First-principles data

Formula; Space group; observed; Method; Result
PaSO; F-43m; PaSO (P4/nmm): density 9.44 g/cm³ (X-ray); DFT-PBEsol; "crystallographic density D_x 8.749 g/cc; ⟨d_NN⟩ 2.581 angstrom; mean bond length at the O site for 4-fold coordination 2.581 angstrom; mean bond length at the S site for 4-fold coordination 2.581 angstrom"
Ta2NbV3N6 (tantalum niobium vanadium nitride); P31m, no. 157; -; DFT-PBEsol; "crystallographic density D_x 8.262 g/cc; ⟨d_NN⟩ 1.893 angstrom; lattice parameter a 5.305 angstrom; c lattice constant 5.703 angstrom; mean bond length at the Nb site for 4-fold coordination 2.093 angstrom; mean bond length at the Ta site for 4-fold coordination 2.064 angstrom"
ordered Zn0.5Cd0.5SiO3; Cm, no. 8; -; DFT-PBEsol; "crystallographic density D_x 5.709 g/cc; ⟨d_NN⟩ 1.825 angstrom; lattice parameter a 11.52 angstrom; lattice parameter b 2.831 angstrom; c lattice constant 5.967 angstrom; conventional-cell β 99.45 degrees"
Mg2GaAl3O8; R-3m; -; DFT-PBEsol; "crystallographic density D_x 3.978 g/cc; ⟨d_NN⟩ 1.934 angstrom; lattice parameter a 5.759 angstrom; c lattice constant 14.27 angstrom; mean bond length at the Mg site for 4-fold coordination 1.953 angstrom"